Simulation summary

According to DFT-r2SCAN, Na$_{3}$Ce$_{2}$MnS$_{6}$ [C2/m] has a 5d-projected electron count per Ce site in the occupied bands of 2.0, a 4f-projected electron count per Ce site in the occupied bands of 1.1, a centroid of the occupied Ce 4f PDOS (E$_{F}$ = 0) of -0.92 eV, a 3d-projected electron count per Mn site in the occupied bands of 5.3, a centroid of the occupied Mn 3d PDOS (E$_{F}$ = 0) of -3.09 eV and a 3p-projected electron count per S site in the occupied bands of 4.9.
According to DFT-r2SCAN, CsEu$_{2}$F$_{7}$ [C2/m] has a 5p-projected electron count per Cs site in the occupied bands of 5.9, a Cs 5p-band center vs. VBM (occupied states) of -5.56 eV, a 5d-projected electron count per Eu site in the occupied bands of 0.9, a Eu 5d-band center vs. VBM (occupied states) of -3.34 eV, a 4f-projected electron count per Eu site in the occupied bands of 6.1 and a Eu 4f-band center vs. VBM (occupied states) of -0.71 eV.
According to r2SCAN+U, CaNi$_{2}$(O$_{2}$)(PO$_{4}$)$_{2}$ [Fddd] has a 3d-projected electron count per Ni site in the occupied bands of 8.1, a centroid of the occupied Ni 3d PDOS (E$_{F}$ = 0) of -3.24 eV, a 3p-projected electron count per P site in the occupied bands of 1.0, a centroid of the occupied P 3p PDOS (E$_{F}$ = 0) of -5.34 eV, a 2p-projected electron count per O site in the occupied bands of 4.9 and a centroid of the occupied O 2p PDOS (E$_{F}$ = 0) of -3.53 eV.
According to DFT-r2SCAN, CrMnRuGe [I$\bar{4}$m2] has a 4s-projected electron count per Ge site in the occupied bands of 1.4, a centroid of the occupied Ge 4s PDOS (E$_{F}$ = 0) of -9.71 eV, a 4p-projected electron count per Ge site in the occupied bands of 3.1 and a centroid of the occupied Ge 4p PDOS (E$_{F}$ = 0) of -4.10 eV.
At the DFT-r2SCAN level, Sr$_{6}$ON$_{2}$F$_{3}$ [C2/m] shows a 2p-projected electron count per O site in the occupied bands of 5.4, an O 2p-band center vs. VBM (occupied states) of -3.90 eV, a 2p-projected electron count per N site in the occupied bands of 4.9, a N 2p-band center vs. VBM (occupied states) of -1.82 eV, a 2p-projected electron count per F site in the occupied bands of 5.8 and a F 2p-band center vs. VBM (occupied states) of -7.09 eV.
At the DFT-r2SCAN level, CrCo [Pm$\bar{3}$m] shows a 3d-projected electron count per Cr site in the occupied bands of 5.2, a centroid of the occupied Cr 3d PDOS (E$_{F}$ = 0) of -2.05 eV, a 3d-projected electron count per Co site in the occupied bands of 7.7 and a centroid of the occupied Co 3d PDOS (E$_{F}$ = 0) of -2.33 eV.
At the DFT-r2SCAN level, LaCu2PuO2S2 [P4mm] shows a 6d-projected electron count per Pu site in the occupied bands of 1.4, a Pu 6d-band center vs. VBM (occupied states) of -5.03 eV, a 5f-projected electron count per Pu site in the occupied bands of 5.2, a Pu 5f-band center vs. VBM (occupied states) of -1.04 eV, a 2p-projected electron count per O site in the occupied bands of 4.7 and an O 2p-band center vs. VBM (occupied states) of -4.67 eV.
According to DFT-r2SCAN, Na$_{4}$UPu$_{3}$S$_{8}$ [R$\bar{3}$m] has a 3p-projected electron count per S site in the occupied bands of 4.7 and a S 3p-band center vs. VBM (occupied states) of -3.50 eV.
According to DFT-r2SCAN, PtAuSbO$_{6}$ [C2/c] has a 5p-projected electron count per Sb site in the occupied bands of 1.0, a Sb 5p-band center vs. VBM (occupied states) of -5.59 eV, a 2p-projected electron count per O site in the occupied bands of 4.9 and an O 2p-band center vs. VBM (occupied states) of -3.83 eV.
According to DFT-r2SCAN, Li$_{6}$AgU$_{2}$N$_{6}$ [P$\bar{3}$1c] has a 2p-projected electron count per N site in the occupied bands of 4.1 and a N 2p-band center vs. VBM (occupied states) of -3.04 eV.
According to DFT-r2SCAN, Ba$_{6}$Ge$_{2}$N [P2$_{1}$/c] has a 2p-projected electron count per N site in the occupied bands of 4.7 and a N 2p-band center vs. VBM (occupied states) of -1.73 eV.
At the r2SCAN+U level, MoOF$_{2}$ [I4/m] shows a 4d-projected electron count per Mo site in the occupied bands of 3.6, a Mo 4d-band center vs. VBM (occupied states) of -4.07 eV, a 2p-projected electron count per O site in the occupied bands of 4.8, an O 2p-band center vs. VBM (occupied states) of -3.79 eV, a 2p-projected electron count per F site in the occupied bands of 5.6 and a F 2p-band center vs. VBM (occupied states) of -5.72 eV.